- InGaPSb in No. 160, 3 GPa: DFT-PBEsol bulk modulus B 72 GPa